We ran GGA-PBEsol on a nanosheet of WMoS4 (in-plane strain: -0.5%, biaxial) and found that its electron affinity (EA) is 4.1 eV. We ran PBE+D3(BJ) on a sheet of Sb2Te3 and found that its electron affinity (EA) is 4.0 eV. We ran GGA-PBE on a nanosheet of Bi3Sb3Se2STe6 (remark: doubtful) and found that its electron affinity (EA) is 4.9 eV. We ran r2SCAN meta-GGA on a nanosheet of Bi2SeTe2 and found that its electron affinity (EA) is 4.4 eV. When a nanosheet of SnPtS2Se2 is calculated with GGA-PBEsol (remark: doubtful), the electron affinity (EA) is 4.6 eV. When a nanosheet of HfS2 is calculated with DFT-LDA, the electron affinity (EA) is 5.4 eV. When a sheet of MoSe2 is calculated with LAK, the electron affinity (EA) is 4.1 eV. We ran r2SCAN meta-GGA on a sheet of Bi4SSe5 (remark: doubtful) and found that its electron affinity (EA) is 4.9 eV. We ran GGA-PBE on a nanosheet of HfSn3Se6S2 (in-plane strain: +0.75%, biaxial) and found that its electron affinity (EA) is 5.7 eV. We ran HSE06 hybrid DFT on a sheet of WSeTe (remark: doubtful) and found that its electron affinity (EA) is 3.7 eV. When a nanosheet of WS2 (uniaxial ΔL/L_0 = +2% along the in-plane direction orthogonal to a shortest lattice vector) is calculated with r2SCAN meta-GGA, the electron affinity (EA) is 4.2 eV. When a nanosheet of GeSb2Te4 (uniaxial ΔL/L_0 = +1% along the in-plane direction orthogonal to a shortest lattice vector) is calculated with r2SCAN meta-GGA (remark: doubtful), the electron affinity (EA) is 4.2 eV. When a nanosheet of MoS2 (cell parameters taken from TaS2) is calculated with r2SCAN meta-GGA, the electron affinity (EA) is 5.2 eV. We ran GGA-PBE on a nanosheet of GaS (uniaxial ΔL/L_0 = +0.5% along the in-plane direction orthogonal to a shortest lattice vector) and found that its electron affinity (EA) is 4.0 eV. When a nanosheet of SnBiSbS4 is calculated with HSE06 hybrid DFT (remark: doubtful), the electron affinity (EA) is 5.1 eV. We ran r2SCAN meta-GGA on a sheet of VReS4 (on the lattice of MoReS4) and found that its electron affinity (EA) is 4.9 eV.